{"compound": "the reaction (CH3)3CNH2* → (CH3)3CNH* + H* on Mo(110) precovered with 10.7 F per nm²", "system": "1.12 nm² cell", "method": "harmonic transition-state theory on optB88-vdW//rev-vdW-DF2", "remark": "the same calculation in rev-vdW-DF2 missed its lab check on clean surfaces' barriers; the layer rearranges into a higher form than its reference, and a lower one may exist; the layer has a lower arrangement that the search missed; may be too fast, as any rise to the separated fragments isn't counted", "log10 of the forward rate constant in s⁻¹ at 200 °C": 2.3, "log10 of the forward rate constant in s⁻¹ at 300 °C": 4.1, "log10 of the forward rate constant in s⁻¹ at 400 °C": 5.4}
{"compound": "aqueous-phase scission of the indium–antimony bond in In(OH)2(H2O)-SbH2 (a molecular model for InSb) by HCl", "system": "3 further explicit waters, etchant at 1 mol/L, its parts already together, a path on which the metal first binds the new group", "method": "ωB97M-V/SMD//B3LYP-D4", "remark": "this method missed its lab check; the vibrations don't confirm a saddle; includes the metal's uptake of water; the metal may hold too few waters", "ΔE_el of the In–Sb bond-breaking transition state TS3 vs. separated reactants [kJ/mol]": -53.4}
{"compound": "dimerized Ge(100) (2×1) with a monolayer of H, one on each dimer atom", "system": "F atom (bonded to Ge of the surface; accepting an H bond from F) of reacted F2 (split into HF (with H from the slab, with no bond to the surface) and F (on Ge)), coverage 0.78 per nm²", "method": "r2SCAN ΔSCF on r2SCAN+rVV10 geometries", "remark": "not checked against measurements; other products may be lower", "F 1s BE shift (reference: F attached to F in F2 vapor) [eV]": -7.35, "initial-state term of ΔE_B(F 1s) relative to F bonded to F in gaseous F2 [eV]": -3.56, "final-state term of the F 1s CLS (ref. F bound to F in gas-phase F2) [eV]": -3.79}
{"compound": "amorphous 3:1:1 indium-gallium-zinc oxide", "system": "O atom (bonded to 3 In and 1 Ga; 2.81 Å from the defect) at an O vacancy holding one H (charge +1; as H on metal; the missing O was bonded to 4 In; nearest metals In at 2.1 Å, In at 2.2 Å, In at 2.6 Å, In at 2.6 Å and In at 3.7 Å)", "method": "r2SCAN", "remark": "such values missed their lab check; a learned potential made the glass", "electric quadrupole coupling constant C_Q of the O-17 nucleus [MHz]": -2.89, "electric-field-gradient (EFG) asymmetry η": 0.44}
{"compound": "amorphous In-Zn-O with In:Zn = 5:1", "system": "O atom (neighbours In at 2.15 Å (which has 6 O), In at 2.16 Å (5 O), In at 2.18 Å (6 O), In at 2.31 Å (5 O); 2.44 Å from the defect) at an O vacancy holding one H (charge +1; as H on metal; the missing O was bonded to 4 In; nearest metals In at 2.1 Å, In at 2.2 Å, In at 2.2 Å, In at 2.4 Å and In at 3.8 Å)", "method": "LAK on r2SCAN geometries", "remark": "such values missed their lab check; a learned potential made the glass; includes a lasting rearrangement of the glass", "electric quadrupole coupling constant C_Q of the O-17 nucleus [MHz]": 2.19, "electric-field-gradient (EFG) asymmetry η": 0.36}
{"compound": "amorphous Ga-Zn-O with Ga:Zn = 2:1", "system": "Ga atom (bonded to 4 O; 3.01 Å from the defect) at interstitial H (charge -1; as H on metal; nearest metals Zn at 1.7 Å, Ga at 1.7 Å, Ga at 2.8 Å, Ga at 3.0 Å and Ga at 3.4 Å)", "method": "r2SCAN", "remark": "not checked against measurements; a learned potential made the glass; usually not the lowest form at this charge; without the cell's charged background, about 0.2 eV higher per unit of positive charge; with the core hole its sign may differ", "Ga 1s BE shift (initial state only) vs. mean Ga BE of the defect-free film [eV]": 0.30, "initial-state chemical shift of the Ga 1s XPS binding energy from the same atom's defect-free value [eV]": -0.07}
{"compound": "(010)-oriented β-Ga2O3 with a hydroxylated surface (terminal OH: 5.8 × 10¹⁴ cm⁻², bridging OH: 5.8 × 10¹⁴ cm⁻²)", "system": "Cl atom (bonded to Ga of the surface; accepting 3 H bonds from O) of reacted HCl (split into Cl (on Ga) and H (on O)), coverage 0.73 per nm²", "method": "r2SCAN ΔSCF on r2SCAN+rVV10 geometries", "remark": "its lab check passed, but had no case like this; other products may be lower", "Cl 2p3/2 core ionization energy (relative to the vacuum level of the surface with no adsorbate, calibrated using one experimental peak) [eV]": 203.36}
{"compound": "W(110) with 3.5 Br per nm² on its terrace", "system": "etch step *WBr4 + *Br → WBr5(g) (the W is an adatom, and takes Br from the terrace), 1.13 nm² cell", "method": "r2SCAN+rVV10", "remark": "not checked against measurements; a higher saddle may lie on the way; a structure isn't fully relaxed; other bonds change too; the saddle may be that of another motion", "activation energy [eV]": 1.12, "barrier for the reverse step, starting from the adsorbed products [eV]": 0.33}
{"compound": "amorphous InGaZnO4 surface model (OH coverage = 6.9 nm⁻²)", "system": "band of the rock of SiH2 bonded to two O (mixed with the skeletal bend at SiH2 bonded to two O; one mode per cell) at the reacting site after the step O-SiH3* + H2O → O-SiH2(OH)* + H2 (earlier: SiH3(NiPr2) binds at O-H and loses NiPr2 as HNiPr2), 1.2 nm² cell", "method": "r2SCAN+rVV10", "remark": "one small patch, and a learned potential made the glass; the product may have lower forms", "share of the assigned vibration in the band [%]": 55}
{"compound": "monoclinic HfO2", "system": "complex of a substitutional yttrium impurity at the hafnium site and an oxygen vacancy, charge -1, on the O site with 3 Hf at 2.04 to 2.14 Å, atom: Hf with 6 O at 2.05 to 2.36 Å, 2.0 Å from the defect", "method": "r2SCAN ΔSCF", "remark": "such values missed their lab check, which had only other elements; the frozen core may make Hf's shifts 10 to 20% too large", "ΔBE(Hf 4f) vs. defect-free bulk [eV]": -0.78, "initial-state Hf 4f binding-energy shift with respect to the pristine crystal [eV]": -0.34, "final-state term of the Hf 4f CLS (referenced to the defect-free bulk) [eV]": -0.44}
{"compound": "O diffusion along the Σ7 (0001) twist grain boundary in hcp Ru", "method": "r2SCAN", "remark": "this method missed its lab check", "Q ∥ [3-1-20] (incl. any defect formation) [eV]": 1.33, "Q ∥ [-15-40] (incl. any defect formation) [eV]": 1.33, "activation energy difference relative to bulk diffusion, along the easiest direction [eV]": 0.19, "minimum Q_gb plus segregation energy, relative to lattice diffusion [eV]": -1.03}
{"compound": "intralayer interstitial Co in free-standing monolayer HfS2 (1T phase)", "method": "HSE06", "remark": "the same atoms are lower as another defect; a hybrid suits the metal reservoir poorly; not checked against measurements", "formation energy in the 0 charge state from hcp Co [eV]": 1.04}